{"formula": "As3 Ca1 Mg5 Sb1", "sg": "P3m1", "xc": "r2SCAN", "net magnetization [μB per atom]": 0.0}